Simulation summary

With DFT-r2SCAN, we obtain for an O atom (bonded to 2 Ga and 1 Zn; 2.74 Å from the defect) at an O vacancy (charge 0; the missing O was bonded to 1 Ga and 2 Zn; nearest metals Ga at 1.6 Å, Zn at 1.7 Å, Zn at 2.1 Å, Zn at 2.9 Å and Ga at 3.0 Å) in low-density amorphous structure of InGaZnO4 at 5.24 grams per cubic centimetre (remark: not checked against measurements; a learned potential made the glass; includes a lasting rearrangement of the glass; with the core hole its sign may differ) an O 1s XPS binding energy shift (initial-state approximation) referenced to the mean of all O sites in the defect-free film of 0.07 eV and an initial-state O 1s core-level shift (CLS) from the same atom's binding energy in the pristine structure of -0.27 eV.